We ran r2SCAN+rVV10 with HSE06 band edges on a film of orthorhombic BaBr2 (100) on rhombohedral AlF3 (01-12) and found that its VBO (BaBr2 − AlF3) is 3.98 eV and its CBO (BaBr2 − AlF3) is -1.57 eV.

We ran r²SCAN on the largely disordered HfNi/HfO2 interface, interfacial oxygen 4.5 nm⁻² (remark: a learned potential made the glass) and found that its Φ_m of the separated electrode is 4.163 eV.

When MoSSe on PdSe2 is calculated with HSE06 with r2SCAN's spin-orbit shift, the theoretical E_g(PdSe2) is 2.252 eV and the theoretical E_g(MoSSe) is 1.938 eV.

We ran r²SCAN on ScGa on ZnSe(001) and found that its interfacial energy per unit area (γ_int) is -1.09 J/m2.

When WC-type ZrTe (10-10) on top of tetragonal CaMoO4 (001) is calculated with r2SCAN+rVV10 (remark: this method failed a lab check: work of separation), the ideal work of separation (W_sep) is 0.39 J/m2.

We ran a dielectric-dependent hybrid + SOC on the BaTiO3/BiAlxSc1−xO3 (x = 0.5) heterojunction, pseudomorphic on BaTiO3(001) (remark: this method failed a lab check: barrier for electrons) and found that its CBO (BiAl0.5Sc0.5O3 − BaTiO3) is 0.515 eV.

We ran r2SCAN+rVV10 on a film of tetragonal ZnSiAs2 (100) on cubic GaAs (100), fit 2 (remark: not checked against measurements) and found that its VBO (ZnSiAs2 − GaAs) is -0.10 eV and its CBO (ZnSiAs2 − GaAs) is 0.30 eV.

When hexagonal La (0001) on zircon-type HfSiO4 (101) is calculated with r2SCAN+rVV10 with HSE06 band edges (remark: this method failed a lab check: a barrier's change between two metals on one substrate), the n-SBH is 2.31 eV and the p-SBH is 4.98 eV.

When the Ta (110)/TiSi2 (111) (C49 structure) interface is calculated with r2SCAN+rVV10 (remark: this method failed its lab check), the separation work is 4.10 J/m2, the W_ad (capped at 2γ_metal) is 4.10 J/m2 and the θ_c is 64 deg.

When cubic Mg2Ge (111) on top of rhombohedral Fe2O3 (0001) is calculated with r2SCAN+rVV10, the ideal work of separation (W_sep) is 2.34 J/m2, the closest atomic contact across the interface is 1.95 Å and the interface dipole is -0.43 eV.

We ran r2SCAN+rVV10 with HSE06 band edges on a film of rhombohedral AlF3 (01-12) on rutile CoF2 (100) and found that its VBO (AlF3 − CoF2) is -3.52 eV and its CBO (AlF3 − CoF2) is 2.26 eV.

When cubic MgAl2O4 (100) on top of cubic RuAl (100) is calculated with r2SCAN+rVV10 (remark: this method missed its lab check), the zero-frequency relative permittivity of the film in the normal direction is 7.96.

When hexagonal Ti2InN (0001) on top of trigonal SrMg2Bi2 (0001) is calculated with r2SCAN+rVV10 (remark: this method failed a lab check: work of separation), the ideal work of separation (W_sep) is 2.05 J/m2.

We ran a dielectric-dependent hybrid + SOC on the SrSnO3/LaScxLu1−xO3 (x = 0.75) heterojunction, pseudomorphic on SrSnO3(001) (remark: this method failed a lab check: barrier for electrons) and found that its CBO (LaSc0.75Lu0.25O3 − SrSnO3) is 2.635 eV.

We ran r²SCAN on the In2Si2O7/WSe2 monolayer insulator-semiconductor interface (remark: a learned potential made the glass; this method failed its lab check) and found that its insulator density is 4.184 g/cm3 and its high-frequency dielectric constant of the insulator is 2.917.

When rhombohedral Ti5Al2C3 (0001) on top of hexagonal YCu5 (10-10) is calculated with r2SCAN+rVV10, the ideal work of separation (W_sep) is 3.55 J/m2, the closest atomic contact across the interface is 2.29 Å and the interfacial contact potential is 0.47 eV.

We ran r²SCAN on the crystalline AgNb/Al2O3 interface, interfacial oxygen 4.5 nm⁻² (remark: a learned potential made the glass; this method failed its lab check) and found that its effective work function of the metal on the dielectric is 4.062 eV.

When Zn0.0625Cd0.9375Se0.9375Te0.0625/MgS0.625Se0.0625Te0.3125 on InP(001) is calculated with HSE06 + SOC, the CBO (MgS0.625Se0.0625Te0.3125 − Zn0.0625Cd0.9375Se0.9375Te0.0625) is 1.363 eV, the VBO (Zn0.0625Cd0.9375Se0.9375Te0.0625 − MgS0.625Se0.0625Te0.3125) is 0.442 eV, the theoretical E_g(Zn0.0625Cd0.9375Se0.9375Te0.0625) is 1.236 eV and the theoretical E_g(MgS0.625Se0.0625Te0.3125) is 3.041 eV.

We ran r2SCAN+rVV10 on P213 CoSi(100) on P41212 SiO2(001) and found that its closest atomic contact across the interface is 1.67 Å.

When trigonal Pr2O2Se (0001) on top of chalcopyrite CuBS2 (110) is calculated with r2SCAN+rVV10, the ideal work of separation (W_sep) is 0.71 J/m2, the closest atomic contact across the interface is 1.39 Å and the interface dipole is -1.25 eV.

When the Ti0.6Zn0.4O1.37N0.15/GaN insulator-semiconductor interface is calculated with r2SCAN with hybrid band edges (remark: a learned potential made the glass; this method failed a lab check: barrier for electrons), the electron tunneling barrier is 0.784 eV.

We ran r2SCAN with hybrid band edges on amorphous Sr0.8Ga0.2O1.1 on 4H-SiC (remark: a learned potential made the glass) and found that its hole tunneling barrier is 1.90 eV.

When interstitial hydrogen at the interface of germanium grown on (001)-oriented silicon (sheet concentration of 1.69×10¹⁴ atoms/cm²) is calculated with r²SCAN, the E(interstitial in Si interior) − E(main interface site) is 0.02 eV, the E_rel of the interface interstitial vs. the main interface site is 0.00 eV and the E(interstitial in Ge interior) − E(main interface site) is 0.25 eV.

We ran r2SCAN+rVV10 on F-43m ZnS(110) on Cc Cu2SnS3(010) and found that its ideal work of separation (W_sep) is 1.31 J/m2, its closest atomic contact across the interface is 2.29 Å and its interface dipole is -0.35 eV.

When tetragonal TiH2 (101) on tetragonal Sr3Ti2O7 (001) is calculated with r2SCAN+rVV10 with HSE06 band edges (remark: this method failed a lab check: a barrier's change between two metals on one substrate), the n-SBH is 0.05 eV and the p-SBH is 3.40 eV.

We ran r2SCAN+rVV10 with HSE06 band edges on F-43m CuI(110) on P-4m2 AlInAs2(100) [zincblende (110)], fit 3 (remark: this method missed its lab check) and found that its VBO (CuI − AlInAs2) is 0.29 eV and its CBO (CuI − AlInAs2) is 1.45 eV.

When a film of cubic GaAs (110) on tetragonal CuInSe2 (110) is calculated with HSE06, the VBO (GaAs − CuInSe2) is 0.17 eV.

When crystalline Hf3Ta on amorphous ZrO2 with 4.5 O/nm² between them is calculated with r2SCAN with HSE06 band edges (remark: a learned potential made the glass; doubtful), the p-SBH is 4.345 eV.

When monolayer PbI2 on graphite is calculated with r2SCAN+rVV10 with HSE06 band edges (remark: this method failed a lab check: a barrier's change between two contacts, against spectra), the p-SBH is 2.373 eV.

We ran r2SCAN+rVV10 on fcc Cu (110) on top of cubic TiCoSb (110) and found that its closest atomic contact across the interface is 2.40 Å and its interface dipole is 0.44 eV.

When HfIr3 on 6H-SiC(0001) is calculated with r2SCAN with HSE06 band edges (remark: this method failed its lab check), the n-SBH is 1.11 eV and the p-SBH is 1.80 eV.

When monolayer MoSi2N4 stacked on monolayer PtSe2 is calculated with r2SCAN+rVV10 with HSE06 band edges (remark: this method failed a lab check: barrier for holes), the VBO (PtSe2 − MoSi2N4) is 0.152 eV.